- silicon carbide (space group P3m1), ε_biax = -2% in the (11-20) plane: GFN1-xTB (tight binding) directional harmonic mean hole mass ⟨1/m_h*⟩⁻¹ 0.832 m0, strain energy per atom 13.24 meV per atom, average in-plane normal stress (+ tensile, − compressive) -9.601 GPa; vs experiment: unstrained SiC (6H, P63mc): hole mass = 1 m_e (single overall value)
- Ge3SnSeTe3 (space group R3m): optB88-vdW directional harmonic mean hole mass ⟨1/m_h*⟩⁻¹ 0.237 m0
- C4H10N2O2 (space group Pnma): rVV10 directional harmonic mean hole mass ⟨1/m_h*⟩⁻¹ 3.110 m0
- BaSbO3 (space group C2/m): DFT (r2SCAN) (remark: doubtful) directional harmonic mean hole mass ⟨1/m_h*⟩⁻¹ 0.604 m0
- YScIn2N4 (space group R3m), ε_biax = +1% in the (0001) plane: DFT (r2SCAN) directional harmonic mean hole mass ⟨1/m_h*⟩⁻¹ 0.443 m0, strain energy per atom 3.022 meV per atom, average in-plane normal stress (+ tensile, − compressive) 4.016 GPa
- ordered Sn0.5Si0.5O2 (space group Cc): DFT (LDA) (remark: doubtful: it relaxed to a cell whose proportions differ from the given one's by over 8%) directional harmonic mean hole mass ⟨1/m_h*⟩⁻¹ 3.323 m0
- C18H16Cl2N4O2S2 (space group P-1): rVV10 (remark: doubtful) directional harmonic mean hole mass ⟨1/m_h*⟩⁻¹ 8.307 m0
- Cs2TeCl4Br2 (space group I4/mmm): DFT (LDA) directional harmonic mean hole mass ⟨1/m_h*⟩⁻¹ 1.224 m0